DFT results

| compound | space group | method | result |
|---|---|---|---|
| TiTaMo2 | #225 | r2SCAN | number of 3d electrons per titanium atom in filled states 2.8; occupied Ti 3d band centre relative to EF -1.42 eV; number of 5d electrons per tantalum atom in filled states 4.0; occupied Ta 5d band centre relative to EF -1.98 eV; number of 4d electrons per molybdenum atom in filled states 5.4; occupied Mo 4d band centre relative to EF -1.82 eV |
| alphaII-VO(PO4) | - | r2SCAN+rVV10 | B 44.8 GPa |
| CoNiCuGe | F-43m | r2SCAN | formation energy from the elements -0.08 eV/atom |
| TiNiAs | #189 | r2SCAN | largest sphere-integrated spin magnetisation 0.59 μ_B |
| Pd7Sb3 | C2/m | r2SCAN | imaginary dielectric function ε2 (interband only) at 3 eV 9.7; imaginary dielectric function ε2 (interband only) at 5 eV 7.7 |
| HfVAl2 | P4/mmm | r2SCAN | N(EF) 0.44 per eV per atom |
| monoclinic Na3AlF6 | - | r2SCAN shifted to the HSE06 gap | direct absorption onset at α = 1 μm⁻¹ 9.63 eV; theoretical excess of the optical onset over the energy gap 0.27 eV; direct absorption onset at α = 10 μm⁻¹ 9.98 eV; direct contribution to the absorption coefficient at 589 nm 0.00 per μm; ideal solar cell efficiency for a 0.5 μm thick absorber with direct absorption only 0.0 % |
| Hf2ZrRh4Si4 | #71 | r2SCAN | number of 5d electrons per hafnium atom in filled states 3.0; occupied Hf 5d band centre relative to EF -3.03 eV; number of 4d electrons per zirconium atom in filled states 3.1; occupied Zr 4d band centre relative to EF -2.39 eV; number of 4d electrons per rhodium atom in filled states 8.3; occupied Rh 4d band centre relative to EF -3.28 eV |
| CsErSe2 | R-3m | r2SCAN+rVV10 | me* 0.45 mₑ |
| LaRh4B | #191 | r2SCAN | spectral width of the hyperbolic regime 0.00 eV; average interband ε₂ between 800 and 2500 nm 41 |
| NbFeSn | #216 | r2SCAN | Drude plasma frequency 3.41 eV; square root of the mean-square Fermi velocity 4.86 ×10⁵ m/s; ρ0λ product 21.1 ×10⁻¹⁶ Ω m²; spin polarisation of the current -100 % |
| CaAg2US4 | Cm | HSE06 | theoretical direct band gap 1.66 eV |
| 2H-AgNiO2 | P63/mmc | r2SCAN+U | average partial charge on silver by Bader partitioning 0.56 e; average partial charge on nickel by Bader partitioning 1.43 e; average partial charge on oxygen by Bader partitioning -1.00 e |
| SiO2 | Cmcm | r2SCAN with spin–orbit coupling | hole-band spin splitting 0.00 meV; valence-band spin-splitting coefficient α 0.00 eV Å; spin-orbit-induced spin splitting in the conduction band 0.00 meV; SOC-induced spin-splitting parameter α (conduction band) 0.00 eV Å |
| Li3In2(PO4)3 | R-3 | r2SCAN | number of 5s electrons per indium atom in filled states 0.5; occupied In 5s band center relative to the valence band maximum -6.24 eV; number of 5p electrons per indium atom in filled states 0.8; occupied In 5p band center relative to the valence band maximum -4.61 eV; number of 3p electrons per phosphorus atom in filled states 1.1; occupied P 3p band center relative to the valence band maximum -4.78 eV |
| C12H20CoN2O12 | P-1 | r2SCAN+U+rVV10 | band-gap shift per unit pressure -111 meV/GPa; theoretical ∂Eg/∂(ln V) 2.11 eV; theoretical hydrostatic deformation potential of the lowest direct gap (dE/d ln V) 2.09 eV; d ln M/d ln V -0.01; B 19.0 GPa |
| Y3Zn3Al2 | #63 | r2SCAN | ⟨V_Bader⟩(Y) 17.7 Å³; ⟨V_Bader⟩(Zn) 25.8 Å³; ⟨V_Bader⟩(Al) 19.5 Å³ |
| Cs6BrCl5 | #12 | HSE06 | theoretical electronic band gap 5.93 eV |
| La2Pt5Cu5 | #47 | r2SCAN | La 5d contribution to N(EF) in states per eV per La atom 0.53; La 4f contribution to N(EF) in states per eV per La atom 0.057; Pt 5d contribution to N(EF) in states per eV per Pt atom 0.28; Cu 3d contribution to N(EF) in states per eV per Cu atom 0.11 |
| MnNpO4(OH)2 | P-1 | r2SCAN | Mn local moment 3.13 μ_B; Np local moment 0.34 μ_B |
| Ag2BeBr4 | #121 | r2SCAN+rVV10 | distance to the convex hull 43 meV atom⁻¹; cohesive energy per atom 3.00 eV/atom; mass per unit volume 4.62 g/cm3 |
| Y3Mg3PtGe2 | #189 | r2SCAN | imaginary dielectric function ε2 (interband only) at 0.5 eV 23; imaginary dielectric function ε2 (interband only) at 0.75 eV 24; imaginary dielectric function ε2 (interband only) at 1 eV 28; imaginary dielectric function ε2 (interband only) at 1.25 eV 18; imaginary dielectric function ε2 (interband only) at 1.5 eV 18; imaginary dielectric function ε2 (interband only) at 2 eV 20 |
| Sr4NiRu3O12 | #229 | HSE06 | max abs(m) in Ni atomic spheres 1.75 μ_B; max abs(m) in Ru atomic spheres 1.51 μ_B; max abs(m) in O atomic spheres 0.24 μ_B |
| YGa2Si | #123 | r2SCAN | CIELAB lightness L* 86; a* (CIELAB colour) 0.00; CIELAB b* -1; CIELAB chroma C* 1 |
| ordered Rb0.5Na1.5AgBi | #6 | r2SCAN+rVV10 | number of 6p electrons per bismuth atom in filled states 4.4; occupied Bi 6p band center relative to the valence band maximum -1.15 eV |
| C13H15AlN2 | #2 | HSE06 | theoretical electronic band gap 2.84 eV |
| La5Cu2Sb | #140 | r2SCAN | electric field gradient (EFG) Vzz at copper nuclei -2.46 ×10²¹ V/m²; asymmetry parameter of the electric field gradient at Cu 0.62; Cu quadrupolar coupling magnitude 13.1 MHz; highest ν_NQR(Cu) 6.96 MHz; electric field gradient (EFG) Vzz at antimony nuclei -8.76 ×10²¹ V/m²; asymmetry parameter of the electric field gradient at Sb 0.00 |
| CsVO(SO4)2 | #14 | r2SCAN | ⟨V_Bader⟩(Cs) 37.3 Å³; ⟨V_Bader⟩(V) 6.6 Å³; ⟨V_Bader⟩(S) 3.6 Å³; ⟨V_Bader⟩(O) 16.3 Å³ |
| MgPt2Ge | #63 | r2SCAN | Pt 5d contribution to N(EF) in states per eV per Pt atom 0.16; Ge 4s contribution to N(EF) in states per eV per Ge atom 0.057; Ge 4p contribution to N(EF) in states per eV per Ge atom 0.27 |
| LiScVCl6 | P-31c | r2SCAN+U | average partial charge on lithium by Bader partitioning 0.93 e; average partial charge on scandium by Bader partitioning 2.02 e; average partial charge on vanadium by Bader partitioning 1.46 e; average partial charge on chlorine by Bader partitioning -0.73 e |
| Pb2Pa2S7 | #44 | r2SCAN with spin–orbit coupling | hole-band spin splitting 0.00 meV; spin-orbit-induced spin splitting in the conduction band 79 meV |
| Sr2TiMoO6 | #12 | HSE06 | theoretical direct band gap 0.79 eV |